{"compound": "WC", "space_group": "P-6m2", "system": "free-standing 0.85 nm diameter [2-1-10] nanowire, 16 atoms per repeat, as W8C8", "method": "RPBE on rescaled r2SCAN geometries", "remark": "this method missed its lab check on elements' work functions", "electron work function [eV]": 4.58}
{"compound": "C6H6-covered Si-terminated (10-11) surface of hexagonal MoSi2", "system": "slab cell with a surface area of 1.78 nm²", "method": "rev-vdW-DF2", "electron work function at a surface coverage of 0.6 nm⁻² [eV]": 4.92, "mean Bader charge per adsorbate at 0.6 per nm² [e]": 0.00, "electron work function at a surface coverage of 1.1 nm⁻² [eV]": 4.80, "mean Bader charge per adsorbate at 1.1 per nm² [e]": 0.00, "electron work function at a surface coverage of 1.7 nm⁻² [eV]": 4.77, "mean Bader charge per adsorbate at 1.7 per nm² [e]": -0.01}
{"compound": "CH3C on Ir(111)", "system": "slab cell with a surface area of 1.03 nm²", "method": "rev-vdW-DF2", "electron work function at a surface coverage of 1.0 nm⁻² [eV]": 5.28, "mean Bader charge per adsorbate at 1.0 per nm² [e]": -0.21, "electron work function at a surface coverage of 2.9 nm⁻² [eV]": 4.56, "mean Bader charge per adsorbate at 2.9 per nm² [e]": -0.23, "electron work function at a surface coverage of 3.9 nm⁻² [eV]": 4.30, "mean Bader charge per adsorbate at 3.9 per nm² [e]": -0.25}
{"compound": "SiH3 on Co(0001)", "system": "slab cell with a surface area of 0.85 nm²", "method": "rev-vdW-DF2", "electron work function at a surface coverage of 1.2 nm⁻² [eV]": 4.87, "mean Bader charge per adsorbate at 1.2 per nm² [e]": 0.06, "electron work function at a surface coverage of 2.4 nm⁻² [eV]": 4.65, "mean Bader charge per adsorbate at 2.4 per nm² [e]": 0.01}